DFT results

Mn$_2$FeB$_2$ (101) (P4/mbm), 9.0-Å-thick slab
functional: r²SCAN
net magnetic moment: 1.43 μB/atom

cesium calcium bromide (100) (Cmcm), 8.6-Å-thick slab
functional: vdW-DF3-opt1
remark: doubtful: it includes the strain energy of another functional's geometry
surface energy: 0.38 J/m2

SrMgAl$_3$ (I$\bar{4}$m2), Mg$_\text{Al}^{0}$ (4-fold site), supercell size: 45 atoms, reference: pure elements
functional: GGA-PBEsol
formation energy: 0.37 eV

Ti$_3$CoS$_6$ (R$\bar{3}$), V$_\text{Ti}^{0}$ (site 1 of 2), supercell size: 30 atoms
functional: r²SCAN
remark: doubtful: the cells may be in different spin or electronic states, so their differences needn't come from the stated change
density of states within about 0.4 eV of the Fermi level: 0.393 states/eV per atom

hexagonal lanthana, Ge$_\text{O}$ (6-fold site), on 1 of 18 sublattice sites
functional: BLYP
remark: doubtful: it includes the strain energy of another functional's geometry
substitution energy: 7.96 eV

CrRuIrGa (F$\bar{4}$3m)
functional: r²SCAN
remark: not the ground state; without LO-TO splitting
highest zone-center phonon frequency: 253 cm-1

V$_2$MoMn (110) (Fm$\bar{3}$m), 10.4-Å-thick slab
functional: optB86b-vdW
work function: 4.77 eV

La$_2$IrPd (110) (P4/mmm), 10.1-Å-thick slab
functional: r²SCAN
density of states within about 0.2 eV of the Fermi level: 0.598 states/eV per atom